gas-phase dissociation InMe(NMe3) → In(NMe3) + CH3 by CCSD(T)//ωB97X-D3(BJ) (remark: not checked against measurements) => bond strength (BDE, 0 K) 2.31 eV
bare Mo(110), reaction C4H10O3P* → C4H9* + HO3P* at a full inhibitor layer of butylphosphonic acid (bound by BuPO3H2 → PC4H10O3* + ½ H2; 5.9 per nm²), 1.54 nm² cell by rev-vdW-DF2//r2SCAN+rVV10 (remark: r2SCAN+rVV10 missed its lab check on layers' densities and losses; a structure isn't fully relaxed; other bonds change too; the products may lie far above their lowest places) => reaction energy ΔE, products in the adsorbed state 4.97 eV